Calculations on the v_Nb⁰ defect in N₅NbTi₃Zr (R3m, rhombohedral) (40-atom supercell, elemental reference states) with hybrid DFT (HSE06) (remark: doubtful: it includes the strain energy of another functional's geometry) yield an E_f of 1.26 eV.

With DFT (r2SCAN), we obtain for the v_La⁰ defect in GeLaZr (I4/mmm, tetragonal) (30-atom supercell) an average outward relaxation of the first-neighbor shell around the defect of -0.010 angstrom and a max. displacement of host atoms of 0.108 angstrom.

With MACE-MPA-0 (machine-learned potential), we obtain for Al₈FeRh₂ (Immm, orthorhombic) (remark: not the ground state; without LO-TO splitting) a highest phonon wavenumber at q = 0 (without LO–TO splitting) of 386 1/cm.

Calculations on Au2Sn3 (R-3c) with DFT (r2SCAN) yield an electronic density of states near the Fermi level (within about 0.4 eV) of 0.416 states/eV per atom.